Crystal; Symmetry; Method; Shear modulus [GPa]; Young's modulus [GPa]
GeSi4Br2; P-3m1, No. 164; r2SCAN+D4; 23; 57
Al4Nb3O14; P3, No. 143; r²SCAN; 90; 234
SrAu2BiSb; P21/m, No. 11; r2SCAN+rVV10; 21; 58
Al2AsP; I-42d; r2SCAN+rVV10; 48; 121
Sc3TaC2; R-3m; r²SCAN; 63; 158
Y7Ga16Sb; Cm; r²SCAN; 44; 109
Zn3Rh2GeO8; C2/m, No. 12; r²SCAN; 70; 186
NaCa4AlSn3Te4O24; P312, No. 149; r2SCAN+rVV10; 57; 147
Ta2Co2GeSi; P-4m2, No. 115; r²SCAN; 121; 304
T′-phase praseodymium cuprate; -; r²SCAN; 66; 173
MgNiIr5CdB2; P2/m, No. 10; r²SCAN; 91; 242
RhCu3Be4; P4/mmm, No. 123; r²SCAN; 87; 223
UHf3C4; Pmmm, No. 47; r²SCAN; 154; 374
YPa3N4; P4/nmm, No. 129; GGA-PBEsol; 100; 262
Pd5Pb3; P2/c, No. 13; r²SCAN; 24; 67
Nd2TbTaN4; C2/c; GGA-PBEsol; 122; 300
Zn3Al2GeSe8; P-4; r2SCAN+rVV10; 28; 69
Gd2Pd2O7; P21, No. 4; r²SCAN; 63; 168
Cr8PaSn7GeAs7O48; Cmm2, No. 35; r2SCAN+U; 115; 294
NaLi2Ba3Lu2YO9; C2221, No. 20; r2SCAN+rVV10; 52; 133
RbTa2N3; P-3m1, No. 164; r²SCAN; 100; 250
K2Zn3Sb3; P63/mcm; r2SCAN+rVV10; 10; 26
CuAu7; I4/mmm; r²SCAN; 21; 61
Rb5Gd2Sc3O10; P2/c, No. 13; r2SCAN+rVV10; 58; 146
Bi4MgO8; P-1, No. 2; r²SCAN; 43; 111
Pt5Hg3; P4/mmm; r²SCAN; 29; 82
La4As2Se3; Immm, No. 71; r²SCAN; 22; 57
calcium subnitride; R-3m, No. 166; r2SCAN+rVV10; 16; 43
KBa5SiAsO2; Pmc21, No. 26; r2SCAN+rVV10; 22; 56
KLaO; P4/nmm, No. 129; r²SCAN; 8; 20
Nd3PmPa4O16; P-4m2, No. 115; r²SCAN; 73; 197
strontium selenogallate; Cccm, No. 66; r2SCAN+rVV10; 22; 56